Calculated properties

crystal; case; functional; remark; ΔE, separated reactants → separated products [eV]
amorphous MoO3 slab with a surface OH density of 4.1 per nm², modeling the native oxide on molybdenum; "reaction O-[C4H12NSi]* + Hf(NMe2)4 → O-Hf(NMe2)3* + [C4H12NSi]NMe2 (Hf(NMe2)4 = tetrakis(dimethylamido)hafnium) at a full inhibitor layer of bis(dimethylamino)dimethylsilane (bound by SiMe2(NMe2)2 + H* → SiC4H12N* + C2H7N; 2.0 per nm²), 1.46 nm² periodic slab model"; r²SCAN+rVV10; "not checked against measurements; one patch of a glass that a learned potential made"; -0.14